DFT results

Ti3WCo2 in P4/mmm, (101) surface, 11.5 Å film; SevenNet-0 (machine-learned potential); surface energy 2.34 J/m2
SnIn4 in P4/nbm; DFT (PBEsol); density of states within about 0.2 eV of the Fermi level 0.493 states/eV per atom
In6AuSr2 in P-3; r2SCAN meta-GGA; density of states within about 0.4 eV of the Fermi level 0.447 states/eV per atom
Fe2Al3 in I4/mmm; MACE-MPA-0 (machine-learned potential); bulk modulus 149 GPa
CuSbTe in Pnma, (001) surface, 9.0 Å film; DFT (PBEsol); mean distance to the nearest neighbour 2.485 Å; distance between the film's outermost nuclei 7.843 Å; shortest distance between two atoms 2.415 Å
Ag3AuPt2 in P-3m1, (0001) facet, 14.1 Å thick; r2SCAN meta-GGA; mean distance to the nearest neighbour 2.818 Å; distance between the film's outermost nuclei 11.95 Å; shortest distance between two atoms 2.811 Å
PdAg2F4 in P21/c, (010) facet, 4.4 Å thick; HSE06 hybrid DFT; computed smallest direct gap 3.090 eV
ZnGaInO4 in R3m, Nb at the Zn position (Nb_{Zn}), substitution level 1/4; r2SCAN meta-GGA; lattice constant a 3.343 Å; lattice constant c 26.10 Å; mean distance from the doped site to its 4 nearest neighbours 2.062 Å; change in volume per atom 3.328 %
AlV2N in P63/mmc, neutral vacancy on the vanadium sublattice (v_{V}), supercell size: 32 atoms, reference: pure elements; r2SCAN meta-GGA; formation energy 1.86 eV
MgCd2S2Se in Imm2, (100) surface, 6.2 Å film; HISS; computed band gap 3.38 eV
Nb2AlLuO8 in P1, neutral vacancy on the O sublattice (V_{O}) (site 8 of 8), 36-atom supercell; DD-PBE0; computed widest gap near the Fermi level 3.017 eV; computed gap between filled and empty levels 2.602 eV
ZnTi3N in P63/mmc, neutral interstitial H atom (H_{i}), 30-atom supercell; r2SCAN meta-GGA; density of states within about 0.4 eV of the Fermi level 0.414 states/eV per atom